Calculated properties

r2SCAN meta-GGA run on Ba3In2(HPO3)6 (R-3) finished: VB1–VB2 splitting = 0.02 eV
r²SCAN+rVV10 run on C13H19NO2 (Cc) finished: conduction-band density-of-states effective mass = 5.7 m0, NC (300 K) = 3.4e+20 per cm³, energy separation between the two lowest conduction bands = 0.01 eV, hole effective mass = 30 m0, hole DOS mass mdh = 18 m0, effective density of states in the valence band at room temperature = 1.9e+21 per cm³
r²SCAN+rVV10 run on Na2Se2 (P-62m) finished: mn* parallel to the (001) plane = 4.1 m0, electron effective mass me* along the c direction = 0.092 m0
r2SCAN meta-GGA run on SrAuZn (C2/m) finished: formation energy per atom = -0.58 eV atom⁻¹